First-principles data

Sn3Si11 (R3m), in the unit cell of Ge3Si11 by WC → density of states within about 0.4 eV of the Fermi energy 0.107 states/eV per atom